Simulation summary

| Crystal | Space group | Functional | Volume per atom [Å³/atom] |
|---|---|---|---|
| La3AgZn | Cmcm | DFT-r2SCAN | 29 |
| Ag3Te2 | Ibam | DFT-r2SCAN | 24 |
| Mn4Fe3Ga2 | P-1 | DFT-r2SCAN | 13 |
| NaLi2TcO4 | I-42m | DFT-r2SCAN | 12 |
| YMgRhAu | F-43m | DFT-r2SCAN | 19 |
| ScTa6C3S6 | C2/m | DFT-r2SCAN | 16 |
| PtZn2 | Cmcm | DFT-r2SCAN | 14 |
| NaCeSn2Cl8 | P-1 | r²SCAN+U | 30 |
| LaZrOSe2 | C2/m | DFT-r2SCAN | 21 |
| KNpF4 | Cmmm | r²SCAN+U | 17 |
| Pr2Cu2O2TeSe | P4mm | DFT-r2SCAN | 19 |
| Ni9Sb2As | P4/mmm | DFT-r2SCAN | 12 |